Calculated properties

- Sc3Ga5O12 in Ia-3d, cubic: DFT-r2SCAN static dielectric constant κ 21.4
- NaLi5Sb2 in P4/mmm, tetragonal: r²SCAN, of the electrons alone, at long wavelengths index of refraction (n) 2.869, birefringence δ 0.002
- LiCuZrS3 in Cmc21: DFT-r2SCAN ΔHf -1.38 eV atom⁻¹
- NaY(CN2)2 in R-3m, rhombohedral: DFT-PBEsol net magnetization 0.00 Bohr magnetons per atom
- CuAu2Sn3Sb3 in R3m, rhombohedral: DFT-r2SCAN mean absorption cross section per unit volume of a small sphere in water at wavelengths from 700 to 1350 nm 2.3 μm² per μm³, mean absorption cross section per unit volume of a small sphere in water at wavelengths from 400 to 700 nm 7.9 μm² per μm³
- Ba2YTaO6 in Fm-3m, cubic: r²SCAN, of the electrons alone, at long wavelengths birefringence δ 0.000, index of refraction (n) 2.070
- In4TeSe5 in Pm, monoclinic: r²SCAN+rVV10, averaged at 300 K average hole effective mass 1.409 m_e
- Li2CdGeO4 in I-4, tetragonal: DFT-HSE06 theoretical bandgap 4.10 eV
- RbSiH3 in R3m, rhombohedral: r²SCAN+rVV10 net magnetization 0.00 Bohr magnetons per atom
- KLi3Se2 in P-3m1: r²SCAN+rVV10 static dielectric constant κ 10.1
- Sn3SF4 in R3: DFT-r2SCAN ΔHf -1.80 eV atom⁻¹
- BaZnAsP in Imm2: r²SCAN+rVV10 ΔHf -0.88 eV atom⁻¹
- HgInF4 in P-1, triclinic: DFT-HSE06 theoretical bandgap 4.03 eV
- YNiH4 in Cmcm: DFT-r2SCAN ΔHf -0.54 eV atom⁻¹
- PaCl4 in I4_1/amd, tetragonal: DFT (LDA) attenuation length at a wavelength of 30.4 nm from time-dependent DFT 58.7 nm, attenuation length at a wavelength of 58.4 nm from time-dependent DFT 9.4 nm, R(30.4 nm) from TDDFT 0.62 %, R(58.4 nm) from TDDFT 9.3 %, ratio of the absorption depth at 30.4 nm to that at 58.4 nm 6.2
- NaMgF3 in Cmcm, orthorhombic: DFT-r2SCAN static dielectric constant κ 6.0
- Sc2NiPd in Fm-3m, cubic: DFT-r2SCAN volume 16.8 A^3/atom
- BeThN2 in I-42d, tetragonal: r²SCAN+rVV10 CBM effective mass 0.85 m_e
- LiSr4Pd3H12 in P4/mmm: DFT-r2SCAN ΔHf -0.57 eV atom⁻¹
- PbNb2CCl2 in P-3m1: r²SCAN+rVV10, for the best-conducting or the mean polarisation Epl of the lowest plasmon mode (best-conducting or average polarization) 10.19 eV
- Li6BAs3 in R-3c, rhombohedral: r²SCAN+D4 volume 16.5 A^3/atom
- Sc2Al2SiC3O2 in P3m1, trigonal: DFT-r2SCAN mass density 3.51 g/cm³, energy above the lowest-energy combination of other phases 84 meV per atom, crystal binding energy relative to isolated atoms 6.36 eV atom⁻¹
- BaPdSi3 in I4mm: DFT-r2SCAN Allen-Dynes logarithmic average frequency ωln calculated with the r2SCAN functional 19.2 meV, clean-limit London penetration depth (r2SCAN) 50 nm, ξ_clean (r²SCAN) 181 nm, Fermi-surface variation of the superconducting energy gap Δ calculated with r2SCAN 42 %, twice the first moment of the Eliashberg function α²F(ω) in r2SCAN 343 meV²
- Ba3IrN3 in P6_3/m, hexagonal: r²SCAN+rVV10, from the Fermi surface average plasma frequency 1.91 eV